Calculated properties

[r²SCAN] TcTeS (F-43m): wavelength of the reflectance dip = 540 nm, reflectance R(λ_dip) = 39 %